Simulation summary

(010)-oriented freestanding β-Ga2O3 (C2/m) film 10 cation layers thick, indexed on a 12.2 × 3.0 × 5.8 Å cell, at -2% biaxial strain, bare; r²SCAN+rVV10 (remark: not checked against measurements); surface stress along the cell's 5.70 Å edge (positive if tensile) 1.26 N/m; surface stress perpendicular to the cell's 5.70 Å edge (positive if tensile) 3.14 N/m; magnitude of the shear surface stress along the cell's 5.70 Å edge 0.55 N/m